{"compound": "stannite-type Cu₂FeGeSe₄", "method": "DFT-r2SCAN", "volume [A^3/atom]": 21.7}
{"compound": "GaOBr", "space_group": "Pca2₁", "method": "r2SCAN+rVV10", "volume [A^3/atom]": 21.1}